| compound | system | method | remark | result |
|---|---|---|---|---|
| Si(100)-(2×1), with one H on each dimer atom | recoil ejection of H from the surface, kick 25° from the outward normal at a random open azimuth to the H atom, which has 1 H-Si bond to the surface and is outermost, 1.18 nm² cell at 0 K | r²SCAN molecular dynamics | not checked against measurements | outward kinetic energy left to the H once it has escaped (estimated after a recoil of 3.866 eV) 0.11 eV; outward kinetic energy left to the H once it has escaped (estimated after a recoil of 4.145 eV) 0.30 eV; outward kinetic energy left to the H once it has escaped (estimated after a recoil of 5.748 eV) 1.60 eV |
| β-Si3N4(0001) with 6.0 Si-H and 6.0 NH per nm² | recoil ejection of H from the surface, kick along the outward normal to the H atom, which has 1 H-Si bond to the surface and is outermost, 1.50 nm² cell at 0 K | r²SCAN molecular dynamics | not checked against measurements | outward kinetic energy left to the H once it has escaped (estimated after a recoil of 4.375 eV) 0.14 eV; outward kinetic energy left to the H once it has escaped (estimated after a recoil of 6.013 eV) 1.83 eV |
| α-cristobalite SiO2(101) with 4.9 Si-H per nm² | recoil ejection of H from the surface, kick along the outward normal to the H atom, which has 1 H-Si bond to the surface and is outermost, 1.63 nm² cell at 0 K | r²SCAN molecular dynamics | not checked against measurements | outward kinetic energy left to the H once it has escaped (estimated after a recoil of 4.518 eV) 0.12 eV; outward kinetic energy left to the H once it has escaped (estimated after a recoil of 6.303 eV) 1.95 eV |